First-principles data

When neutral V_Sn in ordered Sn0.125Ge0.125Si0.75 in Pmm2, orthorhombic (periodic cell with 32 atoms) is calculated with optB86b-vdW, the calculated E_gap (HOMO-LUMO) is 0.000 eV.
We ran DFT-HSE06 on neutral V_Zr in a sheet of Te3Zr (periodic cell with 32 atoms) and found that its calculated E_gap (HOMO-LUMO) is 0.000 eV.
We ran AM05 on AgAuCa4N2 in Pm, monoclinic and found that its calculated E_gap (HOMO-LUMO) is 0.000 eV.
We ran r2SCAN+rVV10 on Ag_Ti (site 2 of 2) in La4O12Ti3 in R-3, rhombohedral (sublattice concentration 1/6) and found that its calculated E_gap (HOMO-LUMO) is 0.823 eV.
We ran DFT-r2SCAN on Ni_Ge in quartz-type GeO2 (Ni doping level: 11.1%) and found that its calculated E_gap (HOMO-LUMO) is 0.518 eV.
When neutral V_P (site 1 of 2) in Al4AsNP2 in Pmm2, orthorhombic (periodic cell with 32 atoms) is calculated with DFT-PBEsol (remark: doubtful: the moment doesn't fit the electron count, so bands are partly filled on this k-mesh), the calculated E_gap (HOMO-LUMO) is 0.000 eV.
We ran rVV10 on Cl substituting for Te in Hg2SeTe in P-4m2 (12.5% Cl) and found that its calculated E_gap (HOMO-LUMO) is 0.000 eV.
When I_Te (site 1 of 2) in Cu2MgSSiTe3 in Cm, monoclinic (sublattice concentration 1/12) is calculated with DFT-PBEsol, the calculated E_gap (HOMO-LUMO) is 0.000 eV.
We ran mTASK on Pb substituting for Sn in Ag2ZnSnS4 in I-42m (1 in 4) and found that its calculated E_gap (HOMO-LUMO) is 0.704 eV.
When a neutral Sb-on-In antisite (next to 1 As and 3 Sb) in In2Al4AsSb5 in P1 (24-atom cell) is calculated with DFT (LDA), the calculated E_gap (HOMO-LUMO) is 0.000 eV.
When As_Sn in Ca4Sn2Zn in R-3m, rhombohedral (sublattice concentration 1/8) is calculated with DFT-HSE06 (remark: doubtful: the moment doesn't fit the electron count, so bands are partly filled on this k-mesh), the calculated E_gap (HOMO-LUMO) is 0.000 eV, the M_tot per cell is 1.173 μ_B and the largest local magnetic moment (spin contribution) is 0.017 μ_B.
When neutral N_i in ordered In0.125Al0.875N in Cm, monoclinic (periodic cell with 32 atoms) is calculated with DD-r2SCANH, the calculated E_gap (HOMO-LUMO) is 3.002 eV, the M_tot per cell is 1 μ_B and the largest local magnetic moment (spin contribution) is 0.508 μ_B.
We ran DFT-HSE06 on Te5Zr in Cmcm, orthorhombic and found that its calculated E_gap (HOMO-LUMO) is 0.000 eV.
When Se substituting for As in In2Ga2AsSb3 in P3m1 (1 in 4) is calculated with DFT-r2SCAN, the calculated E_gap (HOMO-LUMO) is 0.000 eV.
We ran AM05 on neutral V_Cr in AsCrSe in Pca21, orthorhombic (periodic cell with 24 atoms) and found that its calculated E_gap (HOMO-LUMO) is 0.028 eV.
When P_Si (site 1 of 5) in ordered Sn0.1Si0.9 in Cm, monoclinic (sublattice concentration 1/27) is calculated with DFT-PBEsol, the calculated E_gap (HOMO-LUMO) is 0.000 eV.